DFT results

[PBEsol on r2SCAN geometries] Li substituted at the Ta position in non-crystalline Ru50Ta50, mean over sites (remark: not checked against measurements; a learned potential made the glass; only 2 sites gave a value; sites were chosen for an easy hop of the host's atom): binding energy to a neighboring Ta vacancy (positive = attractive) = -0.04 eV, activation barrier for a jump into an adjacent vacant Ta site = 0.05 eV
[DFT (r2SCAN)] W substituted at the Ta position in non-crystalline Ta50Si20N30, mean over sites (remark: not checked against measurements; a learned potential made the glass; sites were chosen for an easy hop of the host's atom): binding energy to a neighboring Ta vacancy (positive = attractive) = -0.17 eV
[RPBE on r2SCAN geometries] Ru substituted at the Ta position in non-crystalline Ni50Ta50, mean over sites (remark: not checked against measurements; a learned potential made the glass; only 2 sites gave a value; sites were chosen for an easy hop of the host's atom): binding energy to a neighboring Ta vacancy (positive = attractive) = -0.46 eV, activation barrier for a jump into an adjacent vacant Ta site = 0.68 eV
[RPBE on r2SCAN geometries] Mo substituted at the Ta position in non-crystalline Ta4N5, mean over sites (remark: not checked against measurements; a learned potential made the glass; sites were chosen for an easy hop of the host's atom): binding energy to a neighboring Ta vacancy (positive = attractive) = -0.28 eV
[DFT (r2SCAN)] P substituted at the Ta position in non-crystalline TaN, mean over sites (remark: not checked against measurements; a learned potential made the glass; some hops don't start from their lowest state; some hops differ from the host atom's; sites were chosen for an easy hop of the host's atom): binding energy to a neighboring Ta vacancy (positive = attractive) = 0.30 eV, vacancy-mechanism activation energy referenced to Ta self-diffusion, ΔE_m − E_b with E_b positive for attraction = -1.21 eV
[PBEsol on r2SCAN geometries] Ru substituted at the Ta position in non-crystalline Ta2N, mean over sites (remark: not checked against measurements; a learned potential made the glass; some hops differ from the host atom's; only 2 sites gave a value; sites were chosen for an easy hop of the host's atom): binding energy to a neighboring Ta vacancy (positive = attractive) = -0.17 eV, vacancy-mechanism activation energy referenced to Ta self-diffusion, ΔE_m − E_b with E_b positive for attraction = -0.06 eV
[PBEsol on r2SCAN geometries] Li substituted at the Ta position in non-crystalline Ta2N, mean over sites (remark: not checked against measurements; a learned potential made the glass; sites were chosen for an easy hop of the host's atom): binding energy to a neighboring Ta vacancy (positive = attractive) = 0.26 eV
[PBEsol on r2SCAN geometries] Rh on Ta's site in amorphous Ta75Si25, mean over sites (remark: not checked against measurements; a learned potential made the glass; sites were chosen for an easy hop of the host's atom): binding energy to a neighboring Ta vacancy (positive = attractive) = 0.02 eV, activation barrier for a jump into an adjacent vacant Ta site = 0.96 eV, vacancy-mechanism activation energy referenced to Ta self-diffusion, ΔE_m − E_b with E_b positive for attraction = 0.54 eV
[PBEsol on r2SCAN geometries] Na substituted at the Ta position in non-crystalline Ta4N5, mean over sites (remark: not checked against measurements; a learned potential made the glass; only 1 site gave a value; sites were chosen for an easy hop of the host's atom): binding energy to a neighboring Ta vacancy (positive = attractive) = -0.88 eV, activation barrier for a jump into an adjacent vacant Ta site = 1.02 eV, vacancy-mechanism activation energy referenced to Ta self-diffusion, ΔE_m − E_b with E_b positive for attraction = 0.50 eV
[RPBE on r2SCAN geometries] Si on Ta's site in amorphous Ru37Ta37N26, mean over sites (remark: not checked against measurements; a learned potential made the glass; some hops differ from the host atom's; only 2 sites gave a value; sites were chosen for an easy hop of the host's atom): binding energy to a neighboring Ta vacancy (positive = attractive) = 0.46 eV, vacancy-mechanism activation energy referenced to Ta self-diffusion, ΔE_m − E_b with E_b positive for attraction = -1.22 eV
[PBEsol on r2SCAN geometries] W substituted at the Ta position in non-crystalline TaC, mean over sites (remark: not checked against measurements; a learned potential made the glass; sites were chosen for an easy hop of the host's atom): binding energy to a neighboring Ta vacancy (positive = attractive) = -0.10 eV, activation barrier for a jump into an adjacent vacant Ta site = 1.66 eV, vacancy-mechanism activation energy referenced to Ta self-diffusion, ΔE_m − E_b with E_b positive for attraction = 0.28 eV
[PBEsol on r2SCAN geometries] Pt on Ta's site in amorphous TaN, mean over sites (remark: not checked against measurements; a learned potential made the glass; some hops differ from the host atom's; some hops don't start from their lowest state; sites were chosen for an easy hop of the host's atom): binding energy to a neighboring Ta vacancy (positive = attractive) = 0.41 eV, vacancy-mechanism activation energy referenced to Ta self-diffusion, ΔE_m − E_b with E_b positive for attraction = -1.28 eV
[RPBE on r2SCAN geometries] Re on Ta's site in amorphous Ta36Si14N50, mean over sites (remark: not checked against measurements; a learned potential made the glass; only 1 site gave a value; sites were chosen for an easy hop of the host's atom): binding energy to a neighboring Ta vacancy (positive = attractive) = -1.06 eV
[RPBE on r2SCAN geometries] Sn substituted at the Ta position in non-crystalline Ta75Si25, mean over sites (remark: not checked against measurements; a learned potential made the glass; only 2 sites gave a value; sites were chosen for an easy hop of the host's atom): binding energy to a neighboring Ta vacancy (positive = attractive) = 0.30 eV
[RPBE on r2SCAN geometries] Mg on Ta's site in amorphous Ta2N, mean over sites (remark: not checked against measurements; a learned potential made the glass; sites were chosen for an easy hop of the host's atom): binding energy to a neighboring Ta vacancy (positive = attractive) = 0.43 eV
[PBEsol on r2SCAN geometries] Rh substituted at the Ta position in non-crystalline TaN, mean over sites (remark: not checked against measurements; a learned potential made the glass; only 2 sites gave a value; sites were chosen for an easy hop of the host's atom): binding energy to a neighboring Ta vacancy (positive = attractive) = -0.50 eV, vacancy-mechanism activation energy referenced to Ta self-diffusion, ΔE_m − E_b with E_b positive for attraction = -0.77 eV